First-principles data

When tetragonal MnTl2Br4Cl2 in I4/mmm, tetragonal is calculated with PET-OMat-S (machine-learned potential) (remark: doubtful: the cell and its end members may not have kept one structure), the excess enthalpy over a mechanical mixture of Fm-3m Tl2MnBr6 and Fm-3m Tl2MnCl6 is -1.314 meV atom⁻¹.